Calculated properties

## bare α-quartz SiO2(0001), closed by siloxane bridges, reaction SiH2(NEt2)2 → SiH2(NEt2)* + NEt2* (dissociative adsorption), 1.44 nm² cell
HSE06-D3(BJ)//r²SCAN+rVV10 with a ωB97M-V cluster correction results
remark: not checked against measurements
adsorption energy before reaction (negative if bound): -0.69 eV